Calculated properties

Within RPBE-D3(0) on r2SCAN+rVV10 geometries, single O<sub>2</sub> molecule + free-standing graphene with a 6-atom, single-hexagon pore (dissociated and chemically bound to the sheet) (remark: one such state, which may not be the lowest) is found to have a m<sub>opp</sub>,max within the PAW sphere of 0.50 Bohr magnetons and a largest on-site moment in the PAW sphere, magnitude of 0.50 Bohr magnetons.
Within HSE06-D3(BJ) on r2SCAN+rVV10 geometries, one He atom on free-standing monolayer 1H-MoS2 with a hole of one ring (three Mo and three S columns) (TS geometry for crossing the membrane) is found to have a m<sub>opp</sub>,max within the PAW sphere of 0.56 Bohr magnetons, a largest on-site moment in the PAW sphere, magnitude of 0.66 Bohr magnetons and a theoretical E<sub>gap</sub>(Γ) for a sheet supercell of 72 atoms of 0.88 eV.